triclinic (NH4)2Mg3(HPO4)4·8H2O in P-1 by r2SCAN+rVV10 -> mean Bader charge (N) -1.21 e, mean Bader charge (H) 0.60 e, mean Bader charge (Mg) 1.78 e, mean Bader charge (P) 3.87 e, mean Bader charge (O) -1.47 e
rhombohedral FeNi3Zr2 in R-3m by DFT (r2SCAN) -> mean Bader charge (Zr) 1.37 e, mean Bader charge (Fe) -0.30 e, mean Bader charge (Ni) -0.82 e
CoRhAs6 in C2/m by DFT (r2SCAN) -> mean Bader charge (Co) 0.16 e, mean Bader charge (Rh) -0.14 e, mean Bader charge (As) 0.00 e
monoclinic CoIr2Y8 in C2/m by DFT (r2SCAN) -> mean Bader charge (Y) 1.15 e, mean Bader charge (Co) -2.90 e, mean Bader charge (Ir) -3.13 e